First-principles data

At the r2SCAN meta-GGA level, B_N in Si2ON2 (disilicon dinitride oxide) [Cmc2_1] shows an unpaired-electron count n_unp at a net charge of +4 of 0.0, an unpaired-electron count n_unp at a net charge of +3 of 1, an unpaired-electron count n_unp at a net charge of +2 of 0.0, an unpaired-electron count n_unp at a net charge of +1 of 1, an unpaired-electron count n_unp at a net charge of 0 of 0.0 and an unpaired-electron count n_unp at a net charge of -1 of 1.
At the r2SCAN meta-GGA level, Sr_In in bixbyite diindium trioxide [Ia-3] (substitutional site 8a, coordination number 6 with O ligands, mean bond length at the site 2.18 Å) shows an unpaired-electron count n_unp at a net charge of +2 of 1, an unpaired-electron count n_unp at a net charge of +1 of 0.0, an unpaired-electron count n_unp at a net charge of 0 of 1 and an unpaired-electron count n_unp at a net charge of -1 of 0.0.
At the r2SCAN meta-GGA level, Mo_i in GaAl7N8 [Cm] (alloy with an ordered atomic arrangement) (remark: the spin is unsure; a lower state may be missing; the guest may have taken a host atom's site) shows an unpaired-electron count n_unp at a net charge of +5 of 1 and a m_loc(Mo), q = +5, PAW-sphere projection of 0.78 μ_B.
At the r2SCAN meta-GGA level, Ru on Ge's site in diamond-cubic Ge [Fd-3m] (remark: the spin is unsure) shows an unpaired-electron count n_unp at a net charge of 0 of 0.0, an unpaired-electron count n_unp at a net charge of -1 of 1 and a m_loc(Ru), q = -1, PAW-sphere projection of 0.39 μ_B.
At the r2SCAN meta-GGA level, Fe on C's site in 4H-SiC [P63mc] (on the 2a site with 4 Si neighbours at a mean 1.89 Å) shows an unpaired-electron count n_unp at a net charge of +3 of 3, an unpaired-electron count n_unp at a net charge of +2 of 2, an unpaired-electron count n_unp at a net charge of +1 of 1, an unpaired-electron count n_unp at a net charge of 0 of 0.0, an unpaired-electron count n_unp at a net charge of -2 of 0.0 and a m_loc(Fe), q = +3, PAW-sphere projection of 2.41 μ_B.
According to r2SCAN meta-GGA, Ru_i in ZrO2 (zirconium(IV) oxide) [Pca2_1] (remark: the spin is unsure; a lower state may be missing) has an unpaired-electron count n_unp at a net charge of +5 of 3, an unpaired-electron count n_unp at a net charge of +4 of 2, an unpaired-electron count n_unp at a net charge of +3 of 1, an unpaired-electron count n_unp at a net charge of +2 of 0.0, an unpaired-electron count n_unp at a net charge of 0 of 0.0 and an unpaired-electron count n_unp at a net charge of -2 of 0.0.
At the r2SCAN meta-GGA level, Mg on In's site in ZnInGaO4 [R3m] shows an unpaired-electron count n_unp at a net charge of +1 of 0.0, an unpaired-electron count n_unp at a net charge of 0 of 1 and an unpaired-electron count n_unp at a net charge of -1 of 0.0.
At the r2SCAN meta-GGA level, Ni_Zn in sphalerite zinc monoselenide shows an unpaired-electron count n_unp at a net charge of +1 of 3, an unpaired-electron count n_unp at a net charge of 0 of 2, an unpaired-electron count n_unp at a net charge of -1 of 1, a m_loc(Ni), q = +1, PAW-sphere projection of 1.48 μ_B, a m_loc(Ni), q = 0, PAW-sphere projection of 1.43 μ_B and a m_loc(Ni), q = -1, PAW-sphere projection of 0.89 μ_B.